rev-vdW-DF2 predicts that Zn-for-S substitution in a freestanding 2H-phase MoS2 monolayer (remark: not checked against measurements) has a neutral-defect formation energy vs. hcp Zn and α-S of 3.43 eV.